DFT results

r²SCAN gives SrCu2Au10 (space group Fmmm, no. 69) a colour parameter L* of 82, an a* coordinate in CIELAB color space of 3, a CIELAB yellow-blue coordinate b* of 10 and a CIELAB chroma of 11.
r²SCAN predicts that Co7Ga (space group Fm-3m, no. 225) has a colour parameter L* of 82, an a* coordinate in CIELAB color space of 3, a CIELAB yellow-blue coordinate b* of 4 and a CIELAB chroma of 5.
r²SCAN+rVV10 predicts that BaLa2CuS4 (space group Cmcm, no. 63) has a colour parameter L* of 50, an a* coordinate in CIELAB color space of 0.00, a CIELAB yellow-blue coordinate b* of -10 and a CIELAB chroma of 10.
r²SCAN gives ZrWFe4 (space group F-43m, no. 216) a colour parameter L* of 82, an a* coordinate in CIELAB color space of -1, a CIELAB yellow-blue coordinate b* of 1 and a CIELAB chroma of 2.